AlAs4In3 [P-43m], iridium-for-aluminum substitution, ordered alloy | DFT-HSE06 (remark: a charge may not be stable) | maximum stable charge state, q_max: 2 e
luzonite-type AlAs4Ga3, germanium-for-arsenic substitution, ordered alloy | DFT-HSE06 (remark: not checked against measurements) | maximum stable charge state, q_max: 0.00 e | minimum stable charge q_min: -1 e
Al4AsSb3 [P-43m], interstitial palladium atom, ordered alloy | DD-RSH-CAM (remark: a lower state may be missing; this method missed its lab check) | maximum stable charge state, q_max: 1 e | minimum stable charge q_min: 0.00 e
MgZnO2 [Pmc21], Gd on Mg's site, an ordered alloy | DFT-HSE06 (remark: a further charge may be stable; this method missed its lab check) | maximum stable charge state, q_max: 1 e | minimum stable charge q_min: 0.00 e
zinc-blende CdTe [F-43m], interstitial Mg | DD-RSH-CAM (remark: a further charge may be stable; a lower state may be missing; this method missed its lab check) | maximum stable charge state, q_max: 2 e | minimum stable charge q_min: 0.00 e
rhombohedral LaAlO3 [R-3c], Pt on La's site | r2SCAN with HSE06 band edges (remark: a further charge may be stable) | maximum stable charge state, q_max: 3 e | minimum stable charge q_min: -3 e
rhombohedral yttrium oxyfluoride [R-3m], interstitial nickel atom | r2SCAN with HSE06 band edges (remark: a lower state may be missing; the carriers may be the host's own; a charge may not be stable) | maximum stable charge state, q_max: 4 e
Ge4S3Se [P-1], phosphorus-for-sulfur substitution, ordered compound, not a random alloy, Wyckoff site 2i, 3 × Ge at d_avg = 2.44 Å | DFT-HSE06 (remark: a charge may not be stable; not checked against measurements) | maximum stable charge state, q_max: 1 e
Al8SbAs7 [F-43m], interstitial Fe, an ordered alloy | DFT-HSE06 (remark: a lower state may be missing; a charge may not be stable; this method missed its lab check) | maximum stable charge state, q_max: 2 e
Aurivillius-phase SrBi2Ta2O9 [Cmc21], Ga on Ta's site | DD-RSH-CAM (remark: a further charge may be stable) | maximum stable charge state, q_max: 2 e | minimum stable charge q_min: -2 e
α-silicon nitride [P31c], erbium-for-silicon substitution, 6c site, 4-fold coordinated by nitrogen, average site–N distance 1.74 Å | r2SCAN with HSE06 band edges (remark: a further charge may be stable; this method missed its lab check) | maximum stable charge state, q_max: 1 e
AsGeSe [Pnna], interstitial oxygen atom | DFT-HSE06 (remark: a lower state may be missing; the guest may have taken a host atom's site; this method missed its lab check) | maximum stable charge state, q_max: 2 e
dysprosium oxide [Ia-3], copper-for-dysprosium substitution, at the 8a Wyckoff position with 6 O nearest neighbours, average distance 2.28 Å | DFT-HSE06 (remark: the carriers may be the host's own; a charge may not be stable; this method missed its lab check) | maximum stable charge state, q_max: 2 e
Al3InP4 [P-43m], titanium-for-indium substitution, ordered alloy | DD-RSH-CAM (remark: this method missed its lab check) | maximum stable charge state, q_max: 1 e | minimum stable charge q_min: -1 e
Al7InN8 [Cm], platinum-for-aluminum substitution, chemically ordered alloy, 2a site, 4 N neighbors, mean bond length 1.91 Å | r2SCAN with HSE06 band edges | maximum stable charge state, q_max: 2 e | minimum stable charge q_min: -3 e
tungsten trioxide [P2_1/c], palladium-for-tungsten substitution | r2SCAN with HSE06 band edges (remark: a charge may not be stable; a further charge may be stable; the carriers may be the host's own) | maximum stable charge state, q_max: 2 e
cubic boron nitride, potassium-for-boron substitution | DD-RSH-CAM | maximum stable charge state, q_max: 2 e | minimum stable charge q_min: -2 e
stibnite Sb2S3 [Pnma], Si on Sb's site, on the 4c site with 5 S neighbours at a mean 2.70 Å | r2SCAN+rVV10 with HSE06 band edges (remark: this method missed its lab check) | maximum stable charge state, q_max: 1 e | minimum stable charge q_min: -1 e
zinc-blende ZnS [F-43m], iodine-for-sulfur substitution | DD-RSH-CAM (remark: this method missed its lab check) | maximum stable charge state, q_max: 1 e | minimum stable charge q_min: 0.00 e
hafnium silicate [I4_1/amd], interstitial silver atom | DFT-HSE06 (remark: a lower state may be missing; the carriers may be the host's own; a charge may not be stable; a further charge may be stable; this method missed its lab check) | maximum stable charge state, q_max: 3 e
tetragonal barium titanate [P4mm], nickel-for-titanium substitution | r2SCAN with HSE06 band edges (remark: the perfect host is probably unstable at 0 K; a further charge may be stable; a lower state may be missing; this method missed its lab check) | maximum stable charge state, q_max: 2 e
Al2SbAs [P-4m2], Ir on Al's site, an ordered alloy | r2SCAN+rVV10 with HSE06 band edges (remark: a charge may not be stable) | maximum stable charge state, q_max: 2 e | minimum stable charge q_min: -1 e
galena (PbS) [Fm-3m], interstitial B | DFT-HSE06 (remark: a lower state may be missing; a further charge may be stable; this method missed its lab check) | maximum stable charge state, q_max: 3 e | minimum stable charge q_min: 0.00 e
zinc-blende CdS [F-43m], interstitial Pd | DD-RSH-CAM (remark: a lower state may be missing; a further charge may be stable; a charge may not be stable; this method missed its lab check) | maximum stable charge state, q_max: 2 e